Simulation summary

SrCaSn$_{2}$P$_{2}$ (P4mm) by r2SCAN+rVV10 -> interband ε2 (3 eV) 7.8, interband ε2 (5 eV) 9.8
Cu$_{2}$RhGa (P4/mmm) by r2SCAN meta-GGA -> nearest neighbours (Cu–Cu) 2.54 Å, nearest neighbours (Rh–Ga) 2.54 Å